Simulation summary

[GW (G0W0 from HSE06)] scheelite-type BaWO4, -1% biaxial strain in the (001) plane: computed lowest direct bandgap = 7.647 eV
[HISS] GeSiCSn (space group Cc, #9), at 2.5 GPa: computed lowest direct bandgap = 0.731 eV
[M08-SO] Ga3AlAs2Sb2 (space group P3m1): computed lowest direct bandgap = 1.702 eV
[HSE06 hybrid DFT] Lu2S3 (space group R-3): computed lowest direct bandgap = 3.694 eV
[HSE06 hybrid DFT] Ca4H6BrCl (space group C2/m), +1.5% biaxial strain in the (010) plane: computed lowest direct bandgap = 2.813 eV
[mBJ] BaAg2TiF8 (space group P2/m), at 8 GPa: computed lowest direct bandgap = 1.756 eV
[sX-LDA] GaSnIO6 (space group P312): computed lowest direct bandgap = 2.040 eV
[DFT (PBEsol)] SbNbO4 (space group Cmc2_1, #36), -1.6% biaxial strain in the (001) plane: computed lowest direct bandgap = 2.345 eV; vs experimental value: unstrained SbNbO4 (Pna21): band gap = 3.1 eV (powder)